DFT results

Crystal, Symmetry, Functional, D(E_F) with spin-orbit interaction [per eV per atom]
tetragonal Au2 Cu2 Sn1, "P4/mbm, #127", r2SCAN, 0.30